Bi3InS6 in Cmc21, orthorhombic by r2SCAN+rVV10 and r2SCAN → conduction-band polaron mass 0.87 m0
SrPdTeO6 in P312, trigonal by r²SCAN → conduction-band polaron mass 6.1 m0, hole polaron effective mass 13 m0
NbOI3 in C2, monoclinic by r2SCAN+rVV10 and r2SCAN → conduction-band polaron mass 7.0 m0
Y3SbO3 in C2/m, monoclinic by r²SCAN → conduction-band polaron mass 4.3 m0, hole polaron effective mass 0.54 m0
La3(TeO6)(BO3) in P63 by r²SCAN → conduction-band polaron mass 3.0 m0
half-Heusler YNiBi by r²SCAN → conduction-band polaron mass 0.67 m0
KNdW2O8 in C2/m by r²SCAN → conduction-band polaron mass 8.4 m0
Pd2P2O7 in C2/c, monoclinic by r²SCAN → conduction-band polaron mass 2.0 m0